We ran GGA-PBEsol on cubic Li3Bi and found that its highest Γ-point phonon frequency of the simulation cell is 371.6 cm⁻¹.

When monoclinic AlBN2 (#8) (ε_biax = +1% in the (010) plane) is calculated with r2SCAN+rVV10, the strain energy is 2.587 meV per atom and the mean in-plane stress σ_∥ (positive = tensile) is 5.135 GPa.

We ran r²SCAN on tetragonal Mn2C (#140) and found that its lowest optical phonon frequency at Γ (imaginary shown as negative) is 123.9 cm⁻¹.

We ran r²SCAN on cubic Fr2KLuI6 (#225) and found that its mass density is 4.717 g/cm3, its average nearest-neighbor distance is 3.300 Å, its lattice parameter a is 12.60 Å and its avg. NN distance at the Lu site (6 neighbors) is 2.963 Å.

When orthorhombic BaPb3Se4 (#65) (fixed SrPb3Se4 cell) is calculated with GGA-PBEsol, the lowest optical phonon frequency at Γ (imaginary shown as negative) is 34.12 cm⁻¹.

When rhombohedral Ge2BiSbSe5 (#160) is calculated with optB86b-vdW, the E_f is -0.28 eV atom⁻¹.

When tetragonal BaCrNiAs2 (#119) ((100) biaxial strain, ε_∥ = +3.6%, ε_⊥ = 0) is calculated with PET-OMat-S (machine-learned potential), the strain energy is 22.34 meV per atom and the mean in-plane stress σ_∥ (positive = tensile) is 4.305 GPa.

We ran GGA-PBEsol on tetragonal CrWMo2Pt8 (#139) and found that its incompressibility is 282 GPa.

We ran TASK on trigonal RbIrSe2 (#164) and found that its harmonic mean of the directional hole effective masses is 0.910 m₀.

When orthorhombic TaHfV2N4 (#25) is calculated with r²SCAN, the mass density is 10.72 g/cm3, the average nearest-neighbor distance is 2.134 Å, the lattice parameter a is 2.897 Å, the b is 5.540 Å, the lattice parameter c is 4.994 Å and the avg. NN distance at the Hf site (6 neighbors) is 2.204 Å.

We ran r²SCAN on Pt3Cu (Cmmm) and found that its lattice parameter a is 5.453 Å, its b is 7.753 Å, its lattice parameter c is 2.738 Å, its mass density is 18.62 g/cm3, its average nearest-neighbor distance is 2.726 Å and its shortest Pt nearest-neighbor distance is 2.726 Å.

We ran GGA-PBEsol on rhombohedral FrNS3 (#160) and found that its V/N is 28.1 Å^3/atom.